DFT results

compound	symmetry	method	remark	result
Nb₃Ru	P4/mmm	HSE06 hybrid DFT	-	density of states within about 0.2 eV of the Fermi level 0.409 states/eV per atom; mean Fermi velocity 6.850 10⁵ m/s
La₃TaO₇	C222₁	r2SCAN meta-GGA	without LO-TO splitting	highest zone-center phonon 815 cm⁻¹
ordered AlP₀.₈As₀.₂	I4̄m2	PET-OMat-S (machine-learned potential)	-	bulk modulus 79 GPa
GeGaSbSe	P3m1	rev-vdW-DF2	-	formation energy -0.21 eV per atom
Sc₂In₂C	R3̄m	DFT (PBEsol)	without LO-TO splitting	highest zone-center phonon 500 cm⁻¹
CaLu₂S₃	P3̄m1	HSE06 hybrid DFT	-	density of states within about 0.2 eV of the Fermi level 0.240 states/eV per atom
Y₂VPO₈	I4̄m2	DFT (PBEsol)	doubtful	hole mass (harmonic mean over directions) 4.392 m_e
ZnTlAlSeS₂Te	P1	HSE06 hybrid DFT	-	formation energy -0.65 eV per atom